Computed values

When Mn3InC (space group Pm-3m) is calculated with r2SCAN, the mean on site force constant (Mn) is 143 N/m, the mean on site force constant (In) is 112 N/m and the mean on site force constant (C) is 215 N/m. When monoclinic sodium hexafluoroferrate(III) is calculated with r2SCAN+U, the mean on site force constant (Na) is 58 N/m, the mean on site force constant (Fe) is 359 N/m and the mean on site force constant (F) is 105 N/m. When tetragonal ordered Hg0.25Cd0.75Te (space group P-4m2) is calculated with r2SCAN+rVV10, the mean on site force constant (Hg) is 62 N/m, the mean on site force constant (Cd) is 76 N/m and the mean on site force constant (Te) is 105 N/m. We ran r2SCAN on cubic BaZr3O4F6 (space group Fm-3m) and found that its mean on site force constant (Ba) is 120 N/m, its mean on site force constant (Zr) is 367 N/m, its mean on site force constant (O) is 237 N/m and its mean on site force constant (F) is 104 N/m. We ran r2SCAN+rVV10 on tetragonal CaAl2Te4 (space group P4/nbm) and found that its mean on site force constant (Ca) is 32 N/m, its mean on site force constant (Al) is 135 N/m and its mean on site force constant (Te) is 101 N/m. We ran r2SCAN on monoclinic ZnC4O4·2H2O (space group C2/c) and found that its mean on site force constant (Zn) is 132 N/m, its mean on site force constant (H) is 265 N/m, its mean on site force constant (C) is 820 N/m and its mean on site force constant (O) is 472 N/m. We ran r2SCAN on orthorhombic ordered Mg0.5Cd0.5S (space group Pna21) and found that its mean on site force constant (Mg) is 111 N/m, its mean on site force constant (Cd) is 95 N/m and its mean on site force constant (S) is 125 N/m. When orthorhombic Zr4GaC2 (space group Cmcm) is calculated with r2SCAN, the mean on site force constant (Zr) is 208 N/m, the mean on site force constant (Ga) is 130 N/m and the mean on site force constant (C) is 173 N/m.